Calculated properties

r2SCAN predicts that interstitial Ir in amorphous In₂O₃ (net charge -1, mean of the cells) (remark: a learned potential made the glass; charge or spin leaves the guest in some cells; an electronic state is unsure) has a Bader charge of Ir (at the transition state of migration) of 0.34 e, a net spin moment (at the transition state of migration) of 0.0 μB, a distance from Ir to its nearest atom (at the transition state of migration) of 1.96 Å and a strain energy of the glass (at the transition state of migration) of 3.29 eV.

r2SCAN on r2SCAN+rVV10 geometries gives a surface Ir atom (bonded to 9 Ir, and to 2 O of the adsorbate; 0.1 Å above the adsorbate-free surface's top heavy atom) beside the adsorbed product of the step O2 → O* + O* (O2 dissociates at its O-O bond) on adsorbate-free Ir (111) facet (adsorbed at an areal density of 0.98/nm²) (remark: the product may have lower forms) a Bader charge of Ir (ground state) of 0.41 e and a Bader charge of Ir (with the core hole, counting its charge) of 0.24 e.

r2SCAN gives an Ir substitutional (IrMo) in Mo (Im3̄m, no. 229) a Bader charge of Ir of -1.39 e, a magnetic moment of Ir of 0 μB, a relaxation volume of -1.4 Å³ and a shortest Ir-Mo distance of 2.76 Å.

r2SCAN predicts that interstitial Ir in amorphous GeSe₂ (charge state +1, averaged over the lowest-energy site in each cell) (remark: a learned potential made the glass; the guest binds to a flaw of the glass in some cells) has a Bader charge of Ir of -0.08 e and a net spin moment of 0.0 μB.

r2SCAN predicts that an Ir substitutional (IrTa) in Ta (Im3̄m, no. 229) has a Bader charge of Ir of -1.98 e, a magnetic moment of Ir of 0 μB, a relaxation volume of -5.8 Å³ and a shortest Ir-Ta distance of 2.82 Å.

r2SCAN gives Ir replacing Pd (IrPd) in Pd₂Si (P6̄2m, no. 189) (energetically preferred site among the inequivalent ones) a Bader charge of Ir of -1.48 e, a magnetic moment of Ir of 0 μB, a relaxation volume of 0.1 Å³, a shortest Ir-Si distance of 2.35 Å and a shortest Ir-Pd distance of 2.88 Å.

r2SCAN gives vacancy-mediated Ir diffusion in ZrSi₂ (Cmcm, no. 63) (substitutional on the Zr site, bound to V_Zr, lattice parameters c < a < b) a Bader charge of Ir (in the lowest state) of -2.89 e, a magnetic moment of Ir (in the lowest state) of 0 μB, a relaxation volume (in the lowest state) of 2.4 Å³, a shortest Ir-Si distance (in the lowest state) of 2.28 Å and a shortest Ir-Zr distance (in the lowest state) of 2.89 Å.

r2SCAN predicts that vacancy-mediated Ir diffusion in RhSi (Pnma, no. 62) (Ir_Si + V_Si start, lowest-energy pair with Ir on the Rh site, axes b < a < c) has a Bader charge of Ir (in the lowest state) of -1.23 e, a magnetic moment of Ir (in the lowest state) of 0 μB, a relaxation volume (in the lowest state) of -0.6 Å³, a shortest Ir-Si distance (in the lowest state) of 2.32 Å and a shortest Ir-Rh distance (in the lowest state) of 2.49 Å.